First-principles data

* bixbyite In$_2$O$_3$ in Ia-3, No. 206: PBEsol (partly with r2SCAN force constants) + Boltzmann transport (3- and 4-phonon and isotope scattering) (remark: not checked against measurements) κ$_L$ (300 K, boundary MFP 20 nm) 3.64 W/m·K, κ$_L$ (300 K, boundary MFP 100 nm) 6.13 W/m·K, κ$_L$ (300 K, boundary MFP 1000 nm) 10.3 W/m·K
* cubic AsIn in F-43m, No. 216, Al dopant on an In site (AlIn), electrically neutral: r2SCAN + T-matrix and Boltzmann transport (remark: this method missed its lab check; the host's gap nearly or wholly closes in this functional) lattice thermal conductivity at 300 K for a defect concentration of 1 × 10¹⁷ cm⁻³ 24.2 W/m·K, lattice thermal conductivity (LTC) with 1 × 10^18 defects/cm^3 at T = 300 K 24.1 W/m·K, phononic thermal conductivity at 300 K with 1 × 10¹⁹ defects per cubic centimetre 23.2 W/m·K, phonon thermal conductivity at 300 K and a defect density of 1 × 10²⁰ cm⁻³ 18.3 W/m·K, phononic thermal conductivity at 300 K with 1 × 10²¹ defects per cubic centimetre 8.93 W/m·K
* GaInO$_4$Zn in R3m, No. 160, Er dopant on a Zn site (ErZn), ordered structure, charge state +1, phonon-carrier scattering neglected, directionally averaged: r2SCAN + T-matrix and Boltzmann transport (remark: this method missed its lab check on dopants that give free carriers; the defect's scattering is probably a little low; the real, disordered material conducts heat much less well) lattice thermal conductivity at 300 K for a defect concentration of 1 × 10¹⁷ cm⁻³ 24.7 W/m·K, lattice thermal conductivity (LTC) with 1 × 10^18 defects/cm^3 at T = 300 K 24.6 W/m·K, phononic thermal conductivity at 300 K with 1 × 10¹⁹ defects per cubic centimetre 23.3 W/m·K, phonon thermal conductivity at 300 K and a defect density of 1 × 10²⁰ cm⁻³ 18.2 W/m·K, phononic thermal conductivity at 300 K with 1 × 10²¹ defects per cubic centimetre 10.1 W/m·K
* alpha-Al$_2$O$_3$ in R-3c, No. 167, Mg interstitial defect (Mg$_{i}$), +2 charge state, 1 × 10²⁰ defects per cm³, excluding phonon scattering by free carriers: r2SCAN + T-matrix and Boltzmann transport (remark: this method missed its lab check on dopants that give free carriers; the defect's scattering is probably a little low) 300 K lattice thermal conductivity k$_{⊥c}$ 32.1 W/m·K, lattice thermal conductivity along the c axis at 300 K 32.8 W/m·K
* 3C-GaP, Sn dopant on a Ga site (SnGa), +1 charge state, 1 × 10²⁰ defects per cm³, excluding phonon scattering by free carriers: HSE06 (partly with r2SCAN force constants) + T-matrix and Boltzmann transport (remark: the same calculation in r2SCAN missed its lab check on dopants that give free carriers; the defect's scattering is probably a little low) phonon thermal conductivity at 300 K with defect-induced force-constant changes but no mass difference 104 W/m·K
* wurtzite GaN, Au dopant on a Ga site (AuGa), isotropic average, defect density 1e20 cm-3, +1 charge state, 3 unpaired spins, electron-phonon scattering not included: r2SCAN + T-matrix and Boltzmann transport (remark: this method missed its lab check on dopants that give free carriers; the defect's scattering is probably a little low; leaves out scattering by the defect's spin or reorientation) κ$_L$ (300 K, boundary MFP 20 nm) 16.3 W/m·K, κ$_L$ (300 K, boundary MFP 100 nm) 33.7 W/m·K, κ$_L$ (300 K, boundary MFP 1000 nm) 54.2 W/m·K
* zinc-blende CSi, Co dopant on a C site (CoC), 1E20 defects/cm3 of charge +1, Co shifted off its lattice site (interstitial-like, adjacent vacancy), phonon scattering by carriers not included: HSE06 (partly with r2SCAN force constants) + T-matrix and Boltzmann transport (remark: the same calculation in r2SCAN missed its lab check on dopants that give free carriers; the defect's scattering is probably a little low; may not be converged in the phonon mesh; from a small supercell, whose images affect the defect strongly; rough, as a distortion around the defect is nearly unstable) κ$_L$ (300 K, boundary MFP 20 nm) 27.4 W/m·K, κ$_L$ (300 K, boundary MFP 100 nm) 53.6 W/m·K, κ$_L$ (300 K, boundary MFP 1000 nm) 81.3 W/m·K
* BN in F-43m, Ti on B's site, charge +1, no free-carrier scattering, 1e20 defects/cm³: r2SCAN + T-matrix and Boltzmann transport (remark: this method missed its lab check on dopants that give free carriers; the defect's scattering is probably a little low) phonon thermal conductivity at 300 K with defect-induced force-constant changes but no mass difference 354 W/m·K
* β-N$_4$Si$_3$, Nb dopant on a Si site (NbSi), +1 charge state, 1 × 10²⁰ defects per cm³, excluding phonon scattering by free carriers: r2SCAN + T-matrix and Boltzmann transport (remark: this method missed its lab check on dopants that give free carriers; the defect's scattering is probably a little low; may not be converged in the phonon mesh; this method makes the pure crystal's conductivity far too high) 300 K lattice thermal conductivity k$_{⊥c}$ 59.5 W/m·K, lattice thermal conductivity along the c axis at 300 K 111 W/m·K
* β-Ga$_2$O$_3$, Al dopant on a Ga site (AlGa), neutral defect on the tetrahedral Ga site, concentration 1 × 10²⁰ cm⁻³, directionally averaged: HSE06 (partly with r2SCAN force constants) + T-matrix and Boltzmann transport (remark: the same calculation in r2SCAN missed its lab check) κ$_L$ (300 K, boundary MFP 20 nm) 5.40 W/m·K, κ$_L$ (300 K, boundary MFP 100 nm) 8.65 W/m·K, κ$_L$ (300 K, boundary MFP 1000 nm) 13.0 W/m·K
* zinc-blende Ge$_{0.5}$Si$_{0.5}$, Nb dopant on a Si site (NbSi), modeled as ordered, net defect charge -1 e, 2S = 2, defects at 1 × 10²⁶ m⁻³, scattering by free carriers omitted: PBEsol (partly with r2SCAN force constants) + T-matrix and Boltzmann transport (remark: the same calculation in r2SCAN missed its lab check on dopants that give free carriers; leaves out scattering by the defect's spin or reorientation; from a small supercell, whose images affect the defect strongly; the real, disordered material conducts heat much less well) phonon thermal conductivity at 300 K with the defect's mass mismatch but unchanged force constants 65.4 W/m·K, phonon thermal conductivity at 300 K with defect-induced force-constant changes but no mass difference 42.0 W/m·K
* Ge-I, substitutional Zn impurity (ZnGe), charge state -2, free-carrier scattering neglected: r2SCAN + T-matrix and Boltzmann transport (remark: this method missed its lab check on dopants that give free carriers) lattice thermal conductivity at 300 K for a defect concentration of 1 × 10¹⁷ cm⁻³ 60.4 W/m·K, lattice thermal conductivity (LTC) with 1 × 10^18 defects/cm^3 at T = 300 K 60.1 W/m·K, phononic thermal conductivity at 300 K with 1 × 10¹⁹ defects per cubic centimetre 58.0 W/m·K, phonon thermal conductivity at 300 K and a defect density of 1 × 10²⁰ cm⁻³ 46.7 W/m·K, phononic thermal conductivity at 300 K with 1 × 10²¹ defects per cubic centimetre 25.1 W/m·K
* cubic AsB, P dopant on a B site (PB), charge state +2, free-carrier scattering neglected: PBEsol (partly with r2SCAN force constants) + T-matrix and Boltzmann transport (remark: the same calculation in r2SCAN missed its lab check on dopants that give free carriers; from a small supercell, whose images affect the defect strongly) lattice thermal conductivity at 300 K for a defect concentration of 1 × 10¹⁷ cm⁻³ 1240 W/m·K, lattice thermal conductivity (LTC) with 1 × 10^18 defects/cm^3 at T = 300 K 1150 W/m·K, phononic thermal conductivity at 300 K with 1 × 10¹⁹ defects per cubic centimetre 741 W/m·K, phonon thermal conductivity at 300 K and a defect density of 1 × 10²⁰ cm⁻³ 272 W/m·K, phononic thermal conductivity at 300 K with 1 × 10²¹ defects per cubic centimetre 99.5 W/m·K
* wurtzite ZnO in P63mc, F on O's site, charge +1, no free-carrier scattering, 1e20 defects/cm³, averaged over directions: PBEsol (partly with r2SCAN force constants) + T-matrix and Boltzmann transport (remark: the same calculation in r2SCAN missed its lab check on dopants that give free carriers; the defect's scattering is probably a little low) κ$_L$ (300 K, boundary MFP 20 nm) 9.19 W/m·K, κ$_L$ (300 K, boundary MFP 100 nm) 17.3 W/m·K, κ$_L$ (300 K, boundary MFP 1000 nm) 28.4 W/m·K
* C in Fd-3m, No. 227, B interstitial defect (B$_{i}$), neutral charge state with 1 unpaired electron: r2SCAN + T-matrix and Boltzmann transport (remark: this method missed its lab check; leaves out scattering by the defect's spin or reorientation) lattice thermal conductivity at 300 K for a defect concentration of 1 × 10¹⁷ cm⁻³ 2330 W/m·K, lattice thermal conductivity (LTC) with 1 × 10^18 defects/cm^3 at T = 300 K 2190 W/m·K, phononic thermal conductivity at 300 K with 1 × 10¹⁹ defects per cubic centimetre 1540 W/m·K, phonon thermal conductivity at 300 K and a defect density of 1 × 10²⁰ cm⁻³ 658 W/m·K, phononic thermal conductivity at 300 K with 1 × 10²¹ defects per cubic centimetre 237 W/m·K
* zinc-blende GaAs in F-43m, Si on Ga's site, charge +1, no free-carrier scattering: HSE06 (partly with r2SCAN force constants) + T-matrix and Boltzmann transport (remark: the same calculation in r2SCAN missed its lab check on dopants that give free carriers; the defect's scattering is probably a little low) lattice thermal conductivity at 300 K for a defect concentration of 1 × 10¹⁷ cm⁻³ 46.2 W/m·K, lattice thermal conductivity (LTC) with 1 × 10^18 defects/cm^3 at T = 300 K 46.0 W/m·K, phononic thermal conductivity at 300 K with 1 × 10¹⁹ defects per cubic centimetre 44.9 W/m·K, phonon thermal conductivity at 300 K and a defect density of 1 × 10²⁰ cm⁻³ 37.6 W/m·K, phononic thermal conductivity at 300 K with 1 × 10²¹ defects per cubic centimetre 21.9 W/m·K